DFT results

Crystal & Space group & Method & Magnetic moment [μB per atom] \\
\hline
TiCo3 & Fm-3m & AM05+SOC & 0.87 \\